monolayer WTe2 stacked on monolayer MoSeS by HSE06 with r²SCAN's spin-orbit shift => computed bandgap of MoSeS 1.94 eV, computed bandgap of WTe2 1.14 eV
Mo0.5W0.5Se2 on SnS2 by HSE06 with r²SCAN's spin-orbit shift => computed bandgap of SnS2 2.46 eV, computed bandgap of Mo0.5W0.5Se2 1.76 eV